{"formula": "GaN", "case": "B_Ga-Al_Ga complex, charge +1, spin 1/2, about Cs symmetry, nucleus: Ga with 4 N at 1.93 to 1.95 Å, 1.94 Å from the atom with the most spin, mean of 2 alike", "xc": "DD-PBE0 on HSE06 geometries", "remark": "the isotropic part lacks core polarization", "isotropic hf interaction constant a of ⁶⁹Ga [MHz]": -93.7, "⁶⁹Ga anisotropic hyperfine parameter b (A∥ = a + 2b) [MHz]": 0.79}